low-density a-InGaZnO4 (ρ = 5.24 g/cm³), Zn atom (bonded to 4 O; 3.25 Å from the defect) at interstitial H (charge -1; as a hydroxyl; nearest metals Zn at 2.7 Å, In at 2.8 Å, Ga at 2.8 Å, In at 3.0 Å and Zn at 3.1 Å) by DFT (r2SCAN) (remark: such values missed their lab check; a learned potential made the glass; metals trap two of the electrons, and in HSE06 such forms are almost never as stable as charge +1; includes a lasting rearrangement of the glass; the sign means little, as η is near 1) => ⁶⁷Zn quadrupolar coupling constant C_Q -11.2 MHz, EFG asymmetry parameter η 0.96